First-principles data

tetragonal (P42/nmc) Hf0.5Zr0.5O2 with Gd on 6.25% of the cation sites, Ga on 6.25% of the cation sites and compensating vacancies on 3.12% of the O sites, stress-free, one quasi-random Hf14Zr14Gd2Ga2O62 cell
functional: HSE06 on r²SCAN+rVV10 geometries
remark: not checked against measurements; 4f levels left out
E_HOMO − E_HOMO(polar Pca2_1 phase), anion-aligned: -0.10 eV
CBM position referenced to the CBM of the polar Pca21 phase, using anion alignment: 0.20 eV

metathesis reaction WF6 + AlH(CH3)2 → WHF5 + Al(CH3)2F in the gas phase
functional: r²SCAN-D4//ωB97X-D3(BJ)
remark: not checked against measurements
ΔH_rxn at 298 K: -12.4 kJ mol⁻¹